We ran PBEsol on NiSiO3 in R3c and found that its formation energy is -1.81 eV per atom.

When the titanium molybdenum silicide TiMoSi2 in Immm is calculated with MACE-MPA-0 (machine-learned potential), the shear modulus (Hill average) is 77.66 GPa, the Young's modulus (Hill average) is 207.4 GPa, the Poisson's ratio (Hill average) is 0.335, the longitudinal speed of sound in a polycrystal is 7.349 km/s, the transverse speed of sound in a polycrystal is 3.659 km/s and the elastic Debye temperature is 503.5 K.

When the zirconium niobium molybdenum germanide ZrNbMo2Ge2 in P4mm is calculated with PET-OMAD-S (machine-learned potential) (remark: doubtful: the cell is unstable against strain in DFT), the elastic constant C11 is 199.7 GPa, the elastic constant C12 is 218.1 GPa, the elastic constant C13 is 95.80 GPa, the elastic constant C33 is 347.1 GPa and the elastic constant C44 is 49.53 GPa.

We ran r2SCAN on Nb6PdAu intermetallic in Pm-3 and found that its density of states within about 0.4 eV of the Fermi level is 1.092 states/eV per atom, its shear modulus (Hill average) is 73.89 GPa, its Young's modulus (Hill average) is 196.9 GPa, its highest zone-centre vibration of the computed cell is 235.5 cm⁻¹, its energy of mixing from Nb3Au and Nb3Pd in the Pm-3n structure is 1.068 meV/atom and its Poisson's ratio (Hill average) is 0.332.